First-principles data

Crystal & System & Functional & Volume [Å³/atom] \\
\hline
chalcopyrite CuAlTe$_{2}$ & (100) biaxial strain, ε = +3% & HSE06 & 28 \\